DFT results

Crystal	Case	Functional	Remark	Segregation energy from the film's middle (negative if favorable) [eV per Gd]
freestanding (-111)-oriented monoclinic HfO2 (P21/c) thin film with a thickness of 6 cation layers	2 H2O on each face, 2 Gd_Hf + 1 V_O per 44 Å² cell, dopants in the subsurface cation layer	PBEsol on r²SCAN+rVV10 geometries	the same calculation in r2SCAN+rVV10 missed its lab check	-0.280
a free-standing (111) film of 6 cation layers cut from cubic (fluorite, Fm-3m) CeO2	1×2 cell, bare, doped with 2 Gd for Ce and 1 O vacancy per 102 Å² cell, dopants in the second cation layer	r²SCAN+rVV10	this method missed its lab check	-0.159
self-supporting (101)-cut sheet of tetragonal anatase (I41/amd) TiO2 made up of 6 layers of cations	2×1 lateral cell (39 Å²), no adsorbates, 2 substitutional Gd at Ti sites and 1 V_O, dopants in the subsurface cation layer	one-shot HSE06 on r²SCAN+rVV10 orbitals and geometries	the same calculation in r2SCAN+rVV10 missed its lab check	-0.210
a free-standing (-111) film of 6 cation layers cut from monoclinic (P21/c) ZrO2	with 2 H2O taken up on each face, doped with 2 Gd for Zr and 1 O vacancy per 44 Å² cell, dopants in the second cation layer	r²SCAN+rVV10	this method missed its lab check	-0.244